First-principles data

crystal	symmetry	case	method	result
Cu2MgInSe4	I-4, no. 82	-	DFT (r2SCAN)	minimum swap energy ΔE_swap over pairs of unlike atoms -0.22 eV
AsSe2	C2/m	(001) surface	band alignment in G0W0 (on r²SCAN's bands)	IP (G0W0) 5.35 eV; E_vac − E_CBM (G0W0, most stable face) 4.49 eV
Hf2NbC3	P-3m1, no. 164	-	DFT (r2SCAN)	calculated band gap 0.00 eV
Cs2Th3Te6	C2/m	(001) surface	r²SCAN+rVV10	γ_surf 0.28 J/m2
InAl2As3	Cc, no. 9	(33-1) slab	DFT (r2SCAN)	γ_surf 0.76 J/m2
pyrochlore cadmium pyrotantalate	-	(331) slab	DFT (r2SCAN)	γ_surf 1.45 J/m2
Cu24TaP7Se16S16	Cm, no. 8	-	r²SCANh	calculated electronic band gap Eg with SOC included 1.60 eV; density ρ 5.07 g cm⁻³; energy above the convex hull of competing phases 37 meV/atom
Sr2CoGe2O7	P-421m, no. 113	(001) slab, on: cation	r²SCAN+U	E_ads(NH3) on a metal or metalloid ion -0.83 eV
LiPdIn2	Fm-3m	-	DFT (r2SCAN)	density ρ 8.10 g cm⁻³; energy above the convex hull of competing phases 7 meV/atom; crystal binding energy relative to isolated atoms 3.13 eV per atom; density of states at the Fermi energy 0.25 per eV per atom
Ag2ZnGeTe2Se2	C2, no. 5	-	r²SCAN+rVV10	ΔHf -0.24 eV per atom
Sb2AsS2	C2/m, no. 12	-	evGW0 from r²SCAN	minimum vertical QP gap in eigenvalue-only self-consistent GW with fixed W (evGW0) 0.91 eV
VReOF5·4H2O	P21, no. 4	-	r²SCAN+U+rVV10	minimum swap energy ΔE_swap over pairs of unlike atoms 0.11 eV